Computed values

According to HSE06 hybrid DFT, P on Si's site next to P on Si's site in HfSiO4 (space group I41/amd) (in its lowest form at each charge) (remark: the pair may not be bound; not checked against measurements) has a relaxation volume at charge +2, Fermi level at the top of the valence band of -2.8 Å^3, a relaxation volume of the defect with charge +2, electron chemical potential at the CBM of 5.1 Å^3, a dE_f/dε_∥ ((001) biaxial strain, tension positive, charge state +2, EF = E_VBM) of -16 meV/%, a dE_f/dε for uniaxial stress ∥ [100] (ε > 0 in tension, q = +2, EF = E_VBM, min. over orientations) of -9 meV/% and a maximum strain derivative of the defect formation energy over orientations, uniaxial tension along [100], charge state +2, Fermi level at the VBM of -7 meV/%.